DFT results

According to r2SCAN-D4//ωB97X-D3(BJ), the SnFCl2 + Cl channel of gas-phase SnFCl3 dissociation (remark: not checked against measurements) has a BDE at 0 K of 3.48 eV.

According to B2GP-PLYP-D3(BJ)//ωB97X-D3(BJ), the gas-phase dissociation GaOI → GaI + O (remark: not checked against measurements) has a BDE at 0 K of 3.32 eV.

At the B2GP-PLYP-D3(BJ)//ωB97X-D3(BJ) level, the gas-phase dissociation ZnCl(dmp) → Zn(dmp) + Cl (dmp: 3-dimethylaminopropyl) (remark: not checked against measurements) shows a BDE at 0 K of 4.88 eV.

At the B2GP-PLYP-D3(BJ)//ωB97X-D3(BJ) level, the gas-phase dissociation ZrCp(NMe2)2 → Zr(NMe2)2 + Cp (remark: not checked against measurements; a ground state's spin is unsure) shows a BDE at 0 K of 4.65 eV.

According to PBE0-D3(BJ)//ωB97X-D3(BJ), the gas-phase dissociation Ni(CO)2(NCMe) → Ni(CO)(NCMe) + CO (NCMe: acetonitrile) (remark: not checked against measurements) has a BDE at 0 K of 1.26 eV.

According to PBE0-D3(BJ)//ωB97X-D3(BJ), the gas-phase dissociation PEt2 → PEt + C2H5 (remark: not checked against measurements) has a BDE at 0 K of 2.74 eV.

According to ωB97M-V//ωB97X-D3(BJ), SiH2(OSiH3)(g) dissociating to SiH2(g) and SiH3O(g) (remark: not checked against measurements) has a BDE at 0 K of 4.32 eV.

At the PBE0-D3(BJ)//ωB97X-D3(BJ) level, the gas-phase dissociation SnH2(PH3) → SnH(PH3) + H (remark: not checked against measurements) shows a BDE at 0 K of 2.56 eV.

According to B2GP-PLYP-D3(BJ)//ωB97X-D3(BJ), the gas-phase dissociation GeH3Et → GeH2Et + H (remark: not checked against measurements) has a BDE at 0 K of 3.53 eV.

According to CCSD(T)//ωB97X-D3(BJ), the gas-phase dissociation Nb(NEt2) → Nb + NEt2 (remark: not checked against measurements) has a BDE at 0 K of 3.55 eV.

At the ωB97M-V//ωB97X-D3(BJ) level, the gas-phase dissociation BH(NH2)2 → BH(NH2) + NH2 (remark: not checked against measurements) shows a BDE at 0 K of 5.58 eV.

According to r2SCAN-D4//ωB97X-D3(BJ), the gas-phase dissociation TeH(NEtMe) → Te(NEtMe) + H (remark: not checked against measurements) has a BDE at 0 K of 2.41 eV.

At the r2SCAN-D4//ωB97X-D3(BJ) level, the gas-phase dissociation TaCl5(PMe3) → TaCl4(PMe3) + Cl (remark: not checked against measurements) shows a BDE at 0 K of 3.85 eV.

According to PBE0-D3(BJ)//ωB97X-D3(BJ), the gas-phase dissociation SnF4(NMe3) → SnF4 + NMe3 (remark: not checked against measurements) has a BDE at 0 K of 1.42 eV.

At the CCSD(T)//ωB97X-D3(BJ) level, the OH + O channel of gas-phase HO2 dissociation (parent molecule: hydroperoxyl radical) (remark: not checked against measurements) shows a BDE at 0 K of 2.71 eV.

According to r2SCAN-D4//ωB97X-D3(BJ), the AsI + O channel of gas-phase AsOI dissociation (remark: not checked against measurements) has a BDE at 0 K of 5.04 eV.

At the PBE0-D3(BJ)//ωB97X-D3(BJ) level, the gas-phase dissociation AlH(AsH3) → AlH + AsH3 (remark: not checked against measurements; the neutral has a lower form) shows a BDE at 0 K of 0.28 eV.

According to ωB97M-V//ωB97X-D3(BJ), the WHCl + H channel of gas-phase WH2Cl dissociation (remark: not checked against measurements) has a BDE at 0 K of 2.98 eV.

At the PBE0-D3(BJ)//ωB97X-D3(BJ) level, the gas-phase dissociation ZnEt2(OH2) → ZnEt(OH2) + C2H5 (remark: not checked against measurements) shows a BDE at 0 K of 2.75 eV.

According to r2SCAN-D4//ωB97X-D3(BJ), the gas-phase dissociation n-Si4H10 → SiH3SiH2SiH2SiH2 + H (parent molecule: tetrasilane) (remark: not checked against measurements) has a BDE at 0 K of 3.56 eV.

According to PBE0-D3(BJ)//ωB97X-D3(BJ), the gas-phase dissociation ReO2(NMe2) → ReO(NMe2) + O (remark: not checked against measurements) has a BDE at 0 K of 7.14 eV.

At the B2GP-PLYP-D3(BJ)//ωB97X-D3(BJ) level, the HSCH + H channel of gas-phase CH2SH dissociation (parent molecule: sulfanylmethyl radical) (remark: not checked against measurements) shows a BDE at 0 K of 3.76 eV.

According to B2GP-PLYP-D3(BJ)//ωB97X-D3(BJ), the gas-phase dissociation CHFBr2 → CFBr2 + H (remark: not checked against measurements) has a BDE at 0 K of 4.02 eV.

According to PBE0-D3(BJ)//ωB97X-D3(BJ), the RhF + Cl channel of gas-phase RhFCl dissociation (remark: not checked against measurements) has a BDE at 0 K of 3.62 eV.